Simulation summary

Q: What does r2SCAN+rVV10 with HSE06 band edges give for 1L-ScOBr/1L-PtTeS (remark: this method failed a lab check: barrier for holes)?
A: The band offset VBM(PtTeS) − VBM(ScOBr) is 1.60 eV.